First-principles data

B3LYP-D4/C-PCM with no outer waters gives [Mn(CH<sub>2</sub>N<sub>5</sub>)(H<sub>2</sub>O)<sub>5</sub>]⁺(aq) (octahedral, sextet, ligand bound by 1 ring N; ligand, in any protonation state: 5-aminotetrazolate) a bond distance from Mn to the endocyclic N atom of the ligand of 2.192 Å, a shortest Mn–O<sub>w</sub> bond distance of 2.195 Å and a longest Mn–O(H2O) bond of 2.257 Å.